Crystal & Symmetry & Theory & Mean atomic volume [Å³/atom] \\
\hline
Cr$_3$Na$_5$O$_6$ & No. 166 & r²SCAN & 12.4 \\